First-principles data

Within PBEsol on r²SCAN geometries, ruthenium interstitial in amorphous GeSe (q = +4 e, Fermi level in mid-gap, arithmetic mean over the global-minimum sites of the cells) (remark: not checked against measurements; a learned potential made the glass; charge or spin leaves the guest in some cells) is found to have a solution energy referenced to bulk Ru of 1.08 eV and an insertion energy relative to an isolated Ru atom of -6.69 eV.
A Be dopant on a N site in TaN (P$\bar{6}$m2, #187) (chemical-potential range limited by precipitation of the pure elements or by vacancies forming spontaneously, without other compounds as competing phases) was studied in r2SCAN (remark: not checked against measurements; may not be converged with the cell's size), where its Be impurity formation energy in the Ta-rich limit, referenced to bulk Be equals 3.96 eV and its Be impurity formation energy in the N-rich limit, referenced to bulk Be equals 6.62 eV.
Within r2SCAN, the Cr interstitial in Ta$_{5}$N$_{6}$ (P6$_{3}$/mcm, #193) (remark: not checked against measurements; the ideal crystal is unstable in this method) is found to have a solution energy of Cr relative to bulk Cr of 1.70 eV.
Within optB86b-vdW on r²SCAN geometries, an Os dopant on an Al site in Al$_{3}$Sc (Pm$\bar{3}$m, #221) (remark: not checked against measurements) is found to have a defect formation energy of dissolved Os, chemical potentials fixed by bulk Os and bulk Al of -0.05 eV.
Pt on Nb's site in NbSi2 (P6222) (rich limits set by the pure elements or spontaneous vacancies, ignoring other compounds) was studied in optB86b-vdW on r²SCAN geometries (remark: not checked against measurements), where its Pt impurity formation energy in the Nb-rich limit, referenced to bulk Pt equals 1.70 eV and its Pt impurity formation energy in the Si-rich limit, referenced to bulk Pt equals 0.10 eV.
Within optB86b-vdW on r²SCAN geometries, the Cr interstitial in Mo$_{3}$Si (Pm$\bar{3}$n, #223) (remark: not checked against measurements) is found to have a solution energy of Cr relative to bulk Cr of 5.57 eV.
Within r2SCAN, an extra Rh atom in amorphous GeSe (charge -1, Fermi level at mid-gap, mean over cells' lowest sites) (remark: not checked against measurements; a learned potential made the glass; charge or spin leaves the guest in some cells) is found to have a solution energy referenced to bulk Rh of -0.84 eV and an insertion energy relative to an isolated Rh atom of -6.25 eV.
Within r²SCAN+rVV10, one NH3 molecule in amorphous SiO_x (x = 1.75) in a supercell of composition Si$_{40}$O$_{70}$ (most stable location in one simulation box, center-to-nearest-atom distance in undisturbed glass: 2.29 Å, shortest contact: H···O 1.94 Å) (remark: not checked against measurements; the glass is a bond-switching model) is found to have a solution energy (relative to the free gas, negative if bound) of -0.65 eV and a ΔZPE of dissolution of 0.17 eV.
Within DD-PBE0 on r²SCAN geometries, an extra Zn atom in amorphous GeO2 (charge 0, mean over cells' lowest sites) (remark: not checked against measurements; a learned potential made the glass) is found to have an insertion energy relative to an isolated Zn atom of -1.50 eV.
a single Ni impurity in hydrogenated a-SiC with 42% H (q = 0, average of the lowest-energy sites of the cells) was studied in DD-PBE0 on r²SCAN geometries (remark: not checked against measurements; the glass is a bond-switching model), where its insertion energy relative to an isolated Ni atom equals -2.63 eV.
Within r2SCAN, rhodium interstitial in amorphous TiSi$_{2}$O$_{6}$ (q = 0, average of the lowest-energy sites of the cells) (remark: not checked against measurements; a learned potential made the glass) is found to have a solution energy referenced to bulk Rh of 2.56 eV and an insertion energy relative to an isolated Rh atom of -2.85 eV.
An Ag dopant on an Al site in Mo$_{3}$Al (Pm$\bar{3}$n, #223) (chemical-potential range limited by precipitation of the pure elements or by vacancies forming spontaneously, without other compounds as competing phases) was studied in PBEsol on r²SCAN geometries (remark: not checked against measurements), where its Ag impurity formation energy in the Mo-rich limit, referenced to bulk Ag equals 1.37 eV and its Ag impurity formation energy in the Al-rich limit, referenced to bulk Ag equals 2.32 eV.
Within PBEsol on rescaled r²SCAN geometries, interstitial O in NbC (Fm-3m) (most stable site, O taken from H2O with release of H2) (remark: not checked against measurements; the defect's cell may have distorted, which slightly raises its energy) is found to have an energy of solution ΔE$_{sol}$ (ZPE not included) of 4.06 eV and an energy of solution corrected for zero-point vibrations using r2SCAN frequencies of 3.82 eV.
A Be dopant on a Si site in MoSi$_{2}$ (I4/mmm, #139) was studied in optB86b-vdW on r²SCAN geometries (remark: not checked against measurements; may not be converged with the cell's size), where its defect formation energy of dissolved Be, chemical potentials fixed by bulk Be and bulk Si equals 0.46 eV.
A Fe dopant on a N site in Ta$_{4}$N$_{5}$ (I4/m, #87) (lowest-energy inequivalent site, rich limits bounded by the elemental phases or spontaneous vacancy formation, competing compounds not considered) was studied in optB86b-vdW on r²SCAN geometries (remark: not checked against measurements), where its Fe impurity formation energy in the Ta-rich limit, referenced to bulk Fe equals 1.11 eV and its Fe impurity formation energy in the N-rich limit, referenced to bulk Fe equals 3.16 eV.
The P interstitial in PtAl$_{2}$ (Fm$\bar{3}$m, #225) (ground-state site, P displaces host Pt from its site, 8-fold Al coordination, ejected Pt off the lattice, P from gaseous P2) was studied in PBEsol on rescaled r²SCAN geometries (remark: not checked against measurements; the lowest interstitial has a host atom off its site, which may take a high barrier to reach; in the undisturbed crystal it would dissolve less, bind to vacancies much more strongly and perhaps move faster), where its energy of solution ΔE$_{sol}$ (ZPE not included) equals -1.29 eV and its energy of solution corrected for zero-point vibrations using r2SCAN frequencies equals -1.28 eV.